Computed values

crystal, space group, case, theory, remark, result
intermetallic VAu₂, P6/mmm, -, PBEsol, not the ground state; doubtful, elastic stiffness constant C13 71.57 GPa; elastic stiffness constant C33 455.0 GPa; elastic stiffness constant C44 23.35 GPa; Hill-averaged Poisson ratio 0.383; longitudinal wave speed cL in a polycrystal 4.117 km/s; polycrystalline transverse sound velocity 1.791 km/s
intermetallic Sc₂Co₃Al, P6₃/mmc, in the unit cell of Sc₂Co₃In, PBEsol, -, elastic stiffness constant C13 56.41 GPa; elastic stiffness constant C33 91.72 GPa; elastic stiffness constant C44 29.15 GPa; largest local spin magnetic moment μ_spin 0.827 Bohr magnetons; Hill-averaged Poisson ratio 0.327
intermetallic PtNi₃, I4/mmm, -, PBEsol, -, elastic stiffness constant C13 196.5 GPa; elastic stiffness constant C33 335.7 GPa; elastic stiffness constant C44 139.2 GPa; largest local spin magnetic moment μ_spin 0.731 Bohr magnetons; Hill-averaged Poisson ratio 0.311; longitudinal wave speed cL in a polycrystal 5.353 km/s
MgCdSi₂As₄, I-4, -, r2SCAN, -, elastic stiffness constant C13 54.67 GPa; elastic stiffness constant C33 84.12 GPa; elastic stiffness constant C44 47.22 GPa; Hill-averaged Poisson ratio 0.286; longitudinal wave speed cL in a polycrystal 5.104 km/s; polycrystalline transverse sound velocity 2.793 km/s